Simulation summary

Cs<sub>2</sub>AuAs (No. 63), (001) plane strained biaxially by +1.5% / DD-RSH-CAM / theoretical direct band gap: 1.946 eV
stannite-type Cu<sub>2</sub>CdGeTe<sub>4</sub> / PBE0 / theoretical direct band gap: 1.273 eV
In2Al2P3As (P-4m2), -1.5% uniaxial strain along [110] / GLLB-SC / theoretical direct band gap: 2.061 eV
zinc-blende magnesium selenide, biaxially strained by -2.25% in the (110) plane, cell otherwise fixed / PBE0 / theoretical direct band gap: 4.443 eV [experimental value: unstrained MgSe (zincblende, F-43m): band gap 4.0 eV]
CO<sub>2</sub> (carbon dioxide) (No. 62), at 2 GPa / M06-2X / theoretical direct band gap: 11.24 eV
Ba<sub>2</sub>Mg<sub>2</sub>SeS<sub>3</sub> (No. 25), -1% [001] uniaxial strain / DD-r2SCANH / theoretical direct band gap: 3.827 eV
CaSnO<sub>3</sub> (calcium metastannate) (No. 148), (0001) plane strained biaxially by -2% / DD-RSH-CAM / theoretical direct band gap: 6.967 eV
CsRbNaAlH6 (F-43m), -0.5% biaxial strain in the (001) plane / HLE16 / theoretical direct band gap: 3.745 eV